Calculated properties

tetragonal BaRhIrSn2 in P4/nmm, #129 by r2SCAN → formation enthalpy -0.58 eV/atom